gaseous InC7H16N in the saturated vapor over solid In2(C5H10N)2(Me)4 (C5H10N has SMILES [NH-]C1CCCC1), molecular crystal, space group P21, hypothetical packing copied from the Al analogue by PBE0-D4//rev-vdW-DF2 (remark: the same calculation in rev-vdW-DF2 missed its lab check on differences between like compounds; melting and decomposition are ignored; this method overstates metal-organics' vapor pressures, on average over tenfold; the real compound may be bridged, and far less volatile) → mole fraction in the saturated vapor at a total pressure of 1 Torr 2.8e-09
wet-etch step in which H3PO4(aq) and H3O⁺(aq) together cleave the B-O bond of B(OH)F-OSi(OH)3 (model cluster for borosilicate glass), 3 extra explicit H2O, [preassociated etchant] = 1 M, associative alternative to the lowest-energy path found by ωB97M-V/SMD//B3LYP-D4 (remark: this method missed its lab check) → ΔG‡(25 °C, largest rise from reactants or any earlier minimum) 56.8 kJ/mol
HfZrO4 (space group Pc), Y on Zr's site next to a vacancy of O, on the O site with 1 Hf + 2 Zr neighbours at a mean 2.11 Å, net spin 1 μB at charge 0 and 0 μB at charge -1, in a metastable form at charge -1 by r2SCAN (remark: the pair isn't bound at some charges; the host also self-traps holes; such energies were too low in their lab check) → classical (Franck-Condon) emission energy for radiative hole capture at charge -1 2.84 eV, vertical photoionization energy for hole emission from charge state 0 4.44 eV
clean NiAl(110) slab, surface Al atom (bonded to 6 Ni and 2 Al, and to Cl of the adsorbate; 0.1 Å above the adsorbate-free surface's top heavy atom; one of 4 alike) beside intact adsorbed NbCl5, adsorption density 1.08 nm⁻² by RPBE ΔSCF on r²SCAN+rVV10 geometries (remark: its lab check passed, but had no case like this) → Al 2p3/2 CLS relative to the substrate component 0.38 eV
diamond cubic elemental silicon (space group Fd-3m), defect pair of a substitutional Au dopant and C at an interstitial site, total spin moment of 0 μB in the -1 charge state and 1 μB in the -2 charge state by HSE06 (remark: the same atoms are lower as another defect; the spin is unsure; may be a broken-symmetry spin state; from an extrapolated curve; such barriers missed their lab check, and real ones can be far lower) → classical h⁺ capture barrier (CCD curve crossing, q_initial = -2) 2.30 eV
Si-H bond scission in Si(SiH3)2(OH)-H by HF2⁻ and NH4⁺ in aqueous solution (model of silicon), extra explicit H2O: 3, etchant: 1 mol/L, preassociated, mechanism: associative by ωB97M-V/SMD//B3LYP-D4 (remark: this method missed its lab check) → electronic energy change on forming the reactant complex from the isolated reactants -36.9 kJ/mol, ΔE_elec of TS1 (Si–F formation, 2 H transfers) vs. separated reactants 2.5 kJ/mol, electronic energy of INT (adduct) relative to infinitely separated reactants -20.2 kJ/mol, TS2 electronic energy referenced to the free reactants (Si-H bond-breaking and H-transfer step) 13.3 kJ/mol, relative electronic energy of the product complex (separated reactants set to zero) -98.2 kJ/mol
6-fold site of α-AlF3(01-12), reaction Al* + F* + CF3COOH(g) → Al(CF3COO)* + HF(g) at a top Al atom (originally bonded to 6 F), cell area 1.92 nm² by rev-vdW-DF2//r²SCAN+rVV10 (remark: not checked against measurements) → reaction energy ΔE for taking up the ligand -0.91 eV
SiH2(NHtBu)2 adsorbed on bare Cu2O(111), molecularly adsorbed at 0.81 per nm² by r²SCAN+rVV10 (remark: not checked against measurements; at best metastable, as a reacted form is lower in r2SCAN+rVV10) → adsorption energy, defined as E(adsorbate/surface) − E(surface) − E(free adsorbate) -2.07 eV
pristine molybdenum (110) substrate, surface Mo atom (bonded to 10 Mo, and to N and Al of the adsorbate; 0.1 Å above the adsorbate-free surface's top heavy atom; one of 3 alike) beside intact adsorbed Al(NMe2)3, adsorption density 0.89 nm⁻² by PBEsol ΔSCF on r²SCAN+rVV10 geometries (remark: its lab check passed, but had no case like this) → EB(Mo 3d5/2) (EF = 0, calibrated to one experimental line) 227.80 eV, Mo 3d5/2 CLS relative to the substrate component -0.10 eV
hexagonal molybdenum monophosphide (MoP) (space group P-6m2), Si at the Mo position by RPBE on r²SCAN geometries (remark: not checked against measurements) → solution energy of Si relative to bulk Si and bulk Mo 3.70 eV
c-boron nitride, defect pair of Be at the B position and a B vacancy, lowest formation energy configuration for each q by DD-r²SCAN (remark: the spin is unsure; not checked against measurements) → Ω_rel at q = 0 5.0 Å3, biaxial strain coefficient of the defect formation energy ((001) plane, tensile positive), lowest value over all orientations, charge state 0 -218 meV/%, max. slope of formation energy vs. (001) biaxial tensile strain across orientational variants of the defect, charge 0 -172 meV/%, strain sensitivity of the defect formation energy under [110] uniaxial tensile stress, signed minimum over orientations (q = 0) -123 meV/%, dE_f/dε for uniaxial stress ∥ [110] (ε > 0 in tension, q = 0, max. over orientations) -50 meV/%
Zn2SnO4 (P4122) with Ta at 1.5×10²¹ cm⁻³ on 12.5% of Sn sites, periodic dopants in the neutral charge state, lattice vectors of the r2SCAN-relaxed undoped host, spin-orbit effects omitted by LAK on r²SCAN geometries (remark: not checked against measurements) → Fermi level relative to the conduction band minimum of the undoped host at the same electron concentration with a jellium background 1.366 eV